PbCdI4 in P2/m by r2SCAN => mean electron mass 0.59 electron masses
trigonal In₂S₃ by r²SCAN+rVV10 => energy of formation -0.7 eV per atom [observed: In2S3 (I41/amd): formation enthalpy -355.8 kJ/mol (298 K)]
AgHgSI in Pmma by HSE06 => theoretical least direct gap 2.41 eV
CoAuO₂ in P6₃/mmc, #194, temperature: 300 by Boltzmann equation in PET-OMat (on a structure that the potential relaxed and DFT didn't) => mean lattice thermal conductivity at 300 K by the Boltzmann equation in a learned potential 58.40 W/(m K), lattice thermal conductivity in its best direction at 300 K by the Boltzmann equation in a learned potential 63.80 W/(m K), lattice thermal conductivity in its worst direction at 300 K by the Boltzmann equation in a learned potential 47.5 W/(m K), ratio of the best direction's lattice thermal conductivity to the worst's at 300 K by the Boltzmann equation in a learned potential 1.34, mean lattice thermal conductivity with one isotope of each element at 300 K by the Boltzmann equation in a learned potential 58.40 W/(m K), mean width of the phonons, as a share of their frequency, at 300 K by the Boltzmann equation in a learned potential 0.5 %